In experiments on Cs3Bi (Fm-3m), the density is 4.92 g/cm³ (β). DFT-PBE gives Cs$_{3}$Bi in Fm$\bar{3}$m, cubic a density of 4.70 g/cm³, an energy above competing phases of 27 meV/atom and a cohesive energy of 1.49 eV/atom.
r²SCAN+U gives NaV2F6 in P42/mnm a density of 3.57 g/cm³ and an energy above competing phases of -4 meV/atom.
DFT-PBEsol gives ordered Hf$_{0.2}$Ti$_{0.8}$In in P4/m, tetragonal a density of 8.29 g/cm³ and a states at Fermi level of 0.75 per eV per atom.
r²SCAN+rVV10 predicts that Cs$_{2}$BaSnTe$_{4}$ in I$\bar{4}$2m, tetragonal has a density of 5.04 g/cm³, an energy above competing phases of 29 meV/atom and a cohesive energy of 3.32 eV/atom.
DFT-r2SCAN predicts that LiTi$_{2}$In in I4/mmm, tetragonal has a density of 5.08 g/cm³, a cohesive energy of 3.40 eV/atom and a states at Fermi level of 0.81 per eV per atom.
When POF3 (phase not stated) is measured, the density is 1.7 g/cm³ (at the melting point). r²SCAN+D4 gives POF$_{3}$ in P$\bar{3}$m1, trigonal a density of 2.41 g/cm³ and an energy above competing phases of -21 meV/atom.
DFT-r2SCAN predicts that SrEuGa$_{4}$H$_{4}$ in P$\bar{3}$m1, trigonal has a density of 5.71 g/cm³, an energy above competing phases of 2 meV/atom, a cohesive energy of 2.99 eV/atom and a states at Fermi level of 0.07 per eV per atom.
DFT-r2SCAN predicts that CsCdTl$_{3}$ in P4/mmm, tetragonal has a density of 8.01 g/cm³, a cohesive energy of 1.69 eV/atom and a states at Fermi level of 0.58 per eV per atom.